{"formula": "gas-phase reaction MnCp2 + NH3 → MnCp(NH2) + CpH", "xc": "PBE0-D3(BJ)", "remark": "not checked against measurements; a ground state's spin is unsure", "ΔS_rxn at 298 K and 1 bar [J/(mol K)]": 36}